IGZO [P2/m], native oxygen interstitial neighboring aluminum at the gallium position, with its cations ordered, in its lowest form at each charge by DD-r2SCAN (remark: the supercell may bias an open shell's anisotropy; not checked against measurements) → linear strain dependence of the formation energy under in-plane biaxial tension on (001), defect charge +1, Fermi level pinned at the valence band edge 93 meV/%, dE_f/dε (uniaxial stress ∥ [100], tensile ε > 0, q = +1, EF = E_VBM) 3 meV/%
amorphous indium gallium zinc oxide with an atomic ratio of In:Ga:Zn = 3:1:2, Zn atom (bonded to 4 O; 3.58 Å from the defect) at an O vacancy (charge +2; the missing O was bonded to 1 In and 2 Zn; nearest metals Zn at 2.2 Å, In at 2.6 Å, Zn at 2.9 Å, Zn at 3.2 Å and In at 3.2 Å) by r²SCAN (remark: such values missed their lab check; a learned potential made the glass) → ⁶⁷Zn C_Q 19.9 MHz, asymmetry parameter of the nuclear quadrupole interaction 0.86
reaction Ta(N(CH3)2)4(NH2)* + H* → Ta(N(CH3)2)3(NH2)* + HN(CH3)2* on N-terminated ε-TaN(10-11) by optB88-vdW//rev-vdW-DF2 (remark: the same calculation in rev-vdW-DF2 missed its lab check; a much lower path may exist) → E_act vs. separately adsorbed reactants 2.91 eV
LaPdSb2 [P4/nmm], r2SCAN structure by PBEsol + Boltzmann transport with a constant relaxation time (remark: the same calculation in r2SCAN missed its lab check on Hall coefficients for a constant mean free path; without dispersion, so weakly bound layers or chains may lie too far apart; the mean Hall coefficient's sign depends on the scattering that is assumed; so anisotropic that a polycrystal's value can lie far from the mean) → ordinary Hall coefficient for B ∥ a and ωcτ ≪ 1 at 295 K (RH < 0 for electrons) -3.52 ×10⁻¹⁰ m³/C, ordinary weak-field Hall coefficient at 295 K with the field along the c axis (negative for electron-like carriers) -1.49 ×10⁻¹⁰ m³/C, directional mean of the ordinary Hall coefficient for ωcτ ≪ 1 at 295 K (RH < 0 for electrons) -2.84 ×10⁻¹⁰ m³/C
O-covered Ir(111) (0.25 ML, fcc sites, 2×2), O atom (in C5MoO5; bonded to C; O-C 1.13 Å) of reacted Mo(CO)6 (split into C5MoO5 (on Ir and O) and CO (on Ir)), coverage 0.98 per nm² by r2SCAN+rVV10 (remark: other products may be lower) → perpendicular height above the outermost heavy atom of the adsorbate-free substrate 4.4 Å
third transition state in the aqueous cleavage of the Si-N bond of Si(NHSiH3)2F-NHSiH3 (a cluster model of silicon nitride) by water (helped by NH4⁺), 3 further explicit waters, etchant at 1 mol/L, associative path; at this point: 2 H transfers by ωB97M-V/SMD//B3LYP-D4 → Wiberg index of the scissile Si–N bond to the leaving group 0.80, central Si atomic charge (IAO) 1.79 e, IAO-derived partial atomic charge on the N being displaced -1.17 e
3C-SiC [F-43m], Ca on Si's site, charge +1, 3 unpaired electrons, no free-carrier scattering, 1e20 defects/cm³ by PBEsol (partly with r2SCAN force constants) + T-matrix and Boltzmann transport (remark: the same calculation in r2SCAN missed its lab check on dopants that give free carriers; leaves out scattering by the defect's spin or reorientation; from a small supercell, whose images affect the defect strongly) → avg. phonon-defect scattering rate (ΔM only, f = 2 THz) 0.014 ns⁻¹, avg. phonon-defect scattering rate (ΔM only, f = 3 THz) 0.084 ns⁻¹, avg. phonon-defect scattering rate (ΔM only, f = 4 THz) 0.32 ns⁻¹, avg. phonon-defect scattering rate (ΔM only, f = 6 THz) 3.0 ns⁻¹, avg. phonon-defect scattering rate (ΔM only, f = 8 THz) 19 ns⁻¹, avg. phonon-defect scattering rate (ΔM only, f = 12 THz) 16 ns⁻¹
Cu_5 cluster adsorbed on a freestanding MoS2 monolayer with a top-side S vacancy concentration of 1/16, lowest form found, unreacted with the surface by rev-vdW-DF2 (remark: the same calculation in r2SCAN+rVV10 missed its lab check) → E_f/atom, referenced to the bulk metal 1.04 eV, Eb = (E_slab + n E_atom − E_cluster/slab)/n 2.56 eV
the reaction cyclo[CH(SiCl3)CHCHCHCH]* → (Cp)* + SiCl3* on Ru/Si-terminated CsCl-type RuSi(110) by harmonic transition-state theory on optB88-vdW//rev-vdW-DF2 (remark: the same calculation in rev-vdW-DF2 missed its lab check on barriers) → log10(k1/s⁻¹), forward step, T = 200 °C -3.8, log10(k1/s⁻¹), forward step, T = 300 °C -0.7, log10(k1/s⁻¹), forward step, T = 400 °C 1.5, log10 of the reverse reaction rate per site in s⁻¹ at unit coverages and 300 °C -7.4, log10 of the reactive uptake coefficient per gas-surface collision at T = 300 °C -8.4
reaction Al(C2H5)2(Cp)* → Al(C2H5)(Cp)* + C2H5* on Al/Co-terminated CoAl(110) by harmonic transition-state theory on RPBE//rev-vdW-DF2 (remark: the program warned about an electronic state) → log10(k1/s⁻¹), forward step, T = 200 °C 12.5, log10(k1/s⁻¹), forward step, T = 300 °C 12.5, log10(k1/s⁻¹), forward step, T = 400 °C 12.6, log10 of the reverse reaction rate per site in s⁻¹ at unit coverages and 300 °C 8.3, log10 of the reactive uptake coefficient per gas-surface collision at T = 300 °C -0.7
beta-silicon nitride, interstitial hydrogen neighboring phosphorus at the silicon position, charge +1, spin 1/2, about C1 symmetry, nucleus: Si with 4 N at 1.72 to 1.78 Å, 2.7 Å from the atom with the most spin, mean of 2 alike by DD-PBE0 on HSE06 geometries (remark: this charge is never the stable one; the isotropic part lacks core polarization) → ²⁹Si isotropic hf coupling (Axx + Ayy + Azz)/3 -2.65 MHz, anisotropic ²⁹Si hyperfine constant b (A∥ = a + 2b) -0.48 MHz
wet-etch step in which aqueous HF2⁻ cleaves SiCl(OH)2-Cl at the Si-Cl bond, 3 further explicit waters, etchant at 1 mol/L, associative path by LC-ωPBE-D3(BJ)/SMD//B3LYP-D4 (remark: this method missed its lab check) → Gibbs free energy barrier at 25 °C (largest rise from the reactants or any preceding minimum) 40.0 kJ/mol, log10 of the per-bond transition state theory rate in s⁻¹ at 25 °C in 1 M etchant 5.8
restructured amorphous Al2O3 surface bearing OH groups following uptake of 1.8 HF per nm², 1.11 nm² cell by HSE06//r2SCAN+rVV10 (remark: a rebuilt layer, which a real surface needn't reach; one patch of a glass that a learned potential made) → ΔE_vac vs. the unmodified surface (referenced to the potential deep in the slab) -0.03 eV
gold interstitial in amorphous TiSi, relaxed from the largest voids, mean over sites by RPBE on r2SCAN geometries (remark: not checked against measurements; a learned potential made the glass) → heat of solution relative to bulk Au 0.49 eV
gas-phase dissociative ionization e⁻ + HfCp(NMe2) → Hf(NMe2) + Cp⁺ + 2 e⁻ by PBE0-D3(BJ)//ωB97X-D3(BJ) (remark: not checked against measurements) → thermodynamic threshold (T = 0 K) 12.40 eV
baddeleyite (zirconia), zirconium–oxygen divacancy, charge -3, spin 1/2, on the O site with 3 Zr at a mean 2.09 Å, about C1 symmetry, nucleus: Zr with 6 O at 2.04 to 2.26 Å, with the most spin by HSE (remark: hardly checked against measurements for such a metal; much of the isotropic part may be the PAW potential's error; the isotropic part is numerically unsure by about 3 MHz; the orbital term is left out, and may be large; the isotropic part lacks core polarization) → zirconium-91 principal hyperfine coupling (smallest in magnitude) -74.1 MHz, intermediate-magnitude principal value of the ⁹¹Zr hyperfine tensor -93.0 MHz, ⁹¹Zr principal hyperfine coupling constant of largest magnitude -130 MHz
clean C54-TiSi2(001), surface Si atom (bonded to 3 Si and 4 Ti, and to C of the adsorbate; 0.1 Å above the adsorbate-free surface's top heavy atom) beside intact adsorbed acetone, coverage 0.64 per nm² by r2SCAN+rVV10 (remark: the thin slab distorts; the surface is metastable, as it has a lower form) → smallest bond length d(Si–Si) 2.53 Å, longest Si–Si bond 2.59 Å, shortest Si–Ti bond length 2.64 Å, longest Si–Ti bond 2.95 Å, Si–C bond length to the adsorbate 2.00 Å
the gas-phase dissociation Ge(NHMe)(NEtMe) → Ge(NHMe) + NEtMe by PBE0-D3(BJ)//ωB97X-D3(BJ) (remark: not checked against measurements) → ΔE_diss(0 K) 2.90 eV
amorphous In-Zn oxide (In:Zn = 1:5), O atom (of those within 4 Å) whose 1s level changes most at an O vacancy (charge +2) by HSE06 ΔSCF on r2SCAN geometries (remark: not checked against measurements; a learned potential made the glass; some sites include a lasting rearrangement of the glass) → intersite spread in the chemical shift of the O 1s photoelectron binding energy (1σ, 8 sites) 0.53 eV
gas-phase electron-impact dissociative ionization e + SnOCl2 → SnCl2⁺ + O + 2e by ωB97M-V//ωB97X-D3(BJ) (remark: not checked against measurements) → thermodynamic threshold (T = 0 K) 12.12 eV
the gas-phase ion-pair formation e⁻ + SiH(OEt) → SiH⁻ + OEt⁺ (rearranged) + e⁻ by ωB97M-V//ωB97X-D3(BJ) (remark: not checked against measurements) → thermodynamic threshold (T = 0 K) 9.80 eV
the reaction Mo(NH3)F4* → Mo(NH2)F4* + H* on Mo/N-terminated β-Mo2N(001) by rev-vdW-DF2 (remark: this method puts whole depositions too far uphill) → ΔE_rxn (species adsorbed separately) -0.46 eV
reaction Cu(acac)2* → Cu(acac)* + acac* on Al-terminated θ-CuAl2(001) precovered with 21.9 Cu per nm², 1.83 nm² cell, acac: acetylacetonate by RPBE//rev-vdW-DF2 (remark: the barrier may be far too high, as the path may not begin at the reactant's lowest pose; the surface itself rearranges; counts from the reactant's rearranged layer; the layer is metastable; the top lies below the separated reactants or products) → apparent activation barrier, referenced to the gas-phase reactant -0.90 eV
monoclinic HfO2 [P21/c], Ru on Hf's site, charge +1, spin 3/2, about C1 symmetry, nucleus: O with 3 Hf at 2.06 to 2.12 Å, 2.76 Å from the atom with the most spin by HSE → Fermi contact hyperfine coupling a_iso of ¹⁷O -2.94 MHz, anisotropic part b of the ¹⁷O hyperfine interaction (A∥ = a_iso + 2b) -1.91 MHz, CQ(¹⁷O) 1.80 MHz, nuclear quadrupole coupling asymmetry η 0.33, net unpaired spin inside the atomic Voronoi polyhedron 0.030 electrons, net s-electron spin within the atom's projector augmented-wave sphere 0.001 electrons
otherwise H-covered Si(001)-2×1, band of the antisymmetric deformation of SiH3 bonded to Ge (2 modes per cell) at the reacting site after the step SiH3Cl(g) → SiH3* + Cl* (at the two atoms of one dimer (bare Ge and bare Ge)), 2.4 nm² cell by r2SCAN+rVV10 (remark: the product may have lower forms) → harmonic frequency ω of the band's lowest-frequency mode 935 cm⁻¹, highest harmonic frequency in the band 941 cm⁻¹
clean molybdenum (110) surface, reaction Mo(NtBu)2(NMe2)2 → Mo(NtBu)2(NMe2)* + NMe2* (Mo(NtBu)2(NMe2)2 = bis(tert-butylimido)bis(dimethylamido)molybdenum) at a full inhibitor layer of trimethoxy(propyl)silane (bound by Si(nPr)(OMe)3 → SiC5H13O2* + CH2O* + ½ H2; 2.0 per nm²), 1.54 nm² cell by optB88-vdW//r2SCAN+rVV10 (remark: not checked against measurements; the inhibitors move aside, over an unknown barrier) → ΔE‡ relative to the separated reactants 1.65 eV, activation energy from the adsorbed state 2.80 eV, increase in TS energy caused by the inhibitor, relative to the uninhibited surface, each at its best site 5.67 eV
gas-phase reaction GeCl3(NEtMe) → GeHCl3 + MeN=CHMe by ωB97M-V//PBE0-D3(BJ) (remark: not checked against measurements) → one-step activation enthalpy at 298 K 274.2 kJ/mol, ΔG‡ (298 K, 1 bar), one step 275 kJ/mol, ΔG‡ (500 K, 1 bar), one step 276 kJ/mol, ΔG‡ (700 K, 1 bar), one step 276 kJ/mol
gas-phase reaction AuCl(PMe3) → AuCl + PMe3 by a collision-limit estimate on CCSD(T)//PBE0-D3(BJ) (remark: not checked against measurements) → log10 of the upper limit to the high-pressure-limit rate constant (s⁻¹) at 200 °C -14.4, log10 of the upper limit to the high-pressure-limit rate constant (s⁻¹) at 300 °C -8.8, log10 of the upper limit to the high-pressure-limit rate constant (s⁻¹) at 400 °C -4.8
slab model of the tetragonal HfO2 (101) surface (P42/nmc, free-standing, 6 cation layers), indexed on a 3.6 × 3.6 × 5.2 Å cell, 1×2 cell, bare, doped with 1 Si for Hf per 89 Å² cell, dopants in the middle layers by r2SCAN+rVV10 (remark: not checked against measurements; the k-mesh can miss a band edge) → mean IE of the two faces 7.17 eV, electron affinity averaged over both surfaces 2.33 eV, calculated band gap (counting any surface states) 4.85 eV
titanium nitride [Fm-3m], zinc at the nitrogen position, rich limits set by the pure elements or spontaneous vacancies, ignoring other compounds by RPBE on r2SCAN geometries (remark: not checked against measurements) → solution energy of Zn under Ti-rich conditions, relative to bulk Zn 4.36 eV, solution energy of Zn under N-rich conditions, relative to bulk Zn 6.12 eV
gas-phase reaction CHBr3 → CHBr2 + Br by ωB97M(2)//PBE0-D3(BJ) → BDE at 298 K 252.8 kJ/mol
CH3CH2C(O)CCHCHCH adsorbed on Co(0001) by RPBE//rev-vdW-DF2 (remark: the same calculation in rev-vdW-DF2 missed its lab check) → formation energy relative to CH4(g), H2O(g) and H2(g) 9.39 eV